Computed values

With transition-state theory on r2SCAN+rVV10, we obtain for the reaction [C6H6N]* + ZrCp(NMe2)3 → NMe2* + [C6H6N]Zr(C5H5)(NMe2)2 (ZrCp(NMe2)3 = (cyclopentadienyl)tris(dimethylamido)zirconium) at a full inhibitor layer of aniline (bound by aniline → C6H6N* + ½ H2; 4.5 per nm²) on bare TiN(100) slab (1.78 nm² cell, gas at 10 Pa) (remark: not checked against measurements; from a constrained structure, not a true saddle; its electronic state is in doubt; with estimated vibrations) a log10 of the pre-exponential factor for the reaction from the adsorbed state in s⁻¹ at 250 °C of 8.1 and a lg(k/s⁻¹) for the reaction starting from the adsorbed state, 250 °C of -44.1. Calculations on the reaction WF6 → WF5* + F* at a full inhibitor layer of acetylacetone (enol) (bound by Hacac → C5H7O2* + ½ H2; 2.7 per nm²) on bare W(110) surface (1.48 nm² cell, gas at 10 Pa) with transition-state theory on r2SCAN+rVV10 (remark: not checked against measurements; the adsorbed precursor is ionized, so this holds only at about one per cell; the inhibitors move aside, over an unknown barrier; the top may be a constrained point on the way into the layer; with estimated vibrations) yield a log10 of the pre-exponential factor for the reaction from the adsorbed state in s⁻¹ at 400 °C of 11.0 and a lg(k/s⁻¹) for the reaction starting from the adsorbed state, 400 °C of 2.6. With transition-state theory on r2SCAN+rVV10, we obtain for the reaction O-H* + Hf(NMe2)4 → O-Hf(NMe2)3* + HNMe2 (Hf(NMe2)4 = tetrakis(dimethylamido)hafnium) at a full inhibitor layer of pinacolborane (bound by HBpin + H* → BC6H12O2* + H2; 3.3 per nm²), less one molecule per cell, on amorphous HfO₂ surface with an OH density of 6.7 nm⁻² (1.19 nm² cell, gas at 10 Pa) (remark: not checked against measurements; a surface atom is drawn up, over an unknown barrier; an unconfirmed saddle; one patch of a glass that a learned potential made; with estimated vibrations) a log10 of the pre-exponential factor for the reaction from the adsorbed state in s⁻¹ at 250 °C of 9.9 and a lg(k/s⁻¹) for the reaction starting from the adsorbed state, 250 °C of -16.4. With transition-state theory on r2SCAN+rVV10, we obtain for the reaction [C4H9S]* + Ru(EtCp)2 → EtCp* + [C4H9S]Ru(EtCp) (Ru(EtCp)2 = bis(ethylcyclopentadienyl)ruthenium) at a full inhibitor layer of butanethiol (bound by BuSH → C4H9S* + ½ H2; 5.7 per nm²) on (2×2)-O/Ru(0001) with 1/4 ML of O at hcp sites (1.76 nm² cell, gas at 10 Pa) (remark: not checked against measurements; a surface atom is drawn up, over an unknown barrier; from a constrained structure, not a true saddle; with estimated vibrations) a log10 of the pre-exponential factor for the reaction from the adsorbed state in s⁻¹ at 250 °C of 14.1 and a lg(k/s⁻¹) for the reaction starting from the adsorbed state, 250 °C of -61.1. With transition-state theory on r2SCAN+rVV10, we obtain for the reaction Al(iBu)3 → Al(iBu)2* + iBu* (Al(iBu)3 = triisobutylaluminium) at a full inhibitor layer of aniline (bound by aniline → C6H6N* + ½ H2; 5.4 per nm²), less one molecule per cell, on bare Cu(111) surface (1.48 nm² cell, gas at 10 Pa) (remark: not checked against measurements; a surface atom is drawn up, over an unknown barrier; from a constrained structure, not a true saddle; with estimated vibrations) a log10 of the pre-exponential factor for the reaction from the adsorbed state in s⁻¹ at 250 °C of 13.2 and a lg(k/s⁻¹) for the reaction starting from the adsorbed state, 250 °C of -10.4. Calculations on the reaction Mo(MeCp)(CO)2(NO) → Mo(MeCp)(CO)(NO)* + CO (Mo(MeCp)(CO)2(NO) = dicarbonyl(methylcyclopentadienyl)(nitrosyl)molybdenum) at a full inhibitor layer of (dimethylamino)trimethylsilane (bound by SiMe3(NMe2) + H* → SiC3H9* + C2H7N; 2.8 per nm²), less one molecule per cell, on amorphous SiO₂ surface with an OH density of 4.1 nm⁻² (1.45 nm² cell, gas at 10 Pa) with transition-state theory on r2SCAN+rVV10 (remark: not checked against measurements; an unconfirmed saddle; one patch of a glass that a learned potential made; the slab has a lower form; with estimated vibrations) yield a log10 of the pre-exponential factor for the reaction from the adsorbed state in s⁻¹ at 250 °C of 12.0 and a lg(k/s⁻¹) for the reaction starting from the adsorbed state, 250 °C of -4.6. With transition-state theory on r2SCAN+rVV10, we obtain for the reaction MoO2Cl2 → MoO2Cl* + Cl* at a full inhibitor layer of octylphosphonic acid (bound by OctPO3H2 → PC8H18O3* + ½ H2; 5.9 per nm²) on bare Mo(110) (1.54 nm² cell, gas at 10 Pa) (remark: not checked against measurements; from a constrained structure, not a true saddle; its electronic state is in doubt; the inhibitors move aside, over an unknown barrier; the top may be a constrained point on the way into the layer; with estimated vibrations) a log10 of the pre-exponential factor for the reaction from the adsorbed state in s⁻¹ at 400 °C of 11.8 and a lg(k/s⁻¹) for the reaction starting from the adsorbed state, 400 °C of -35.9.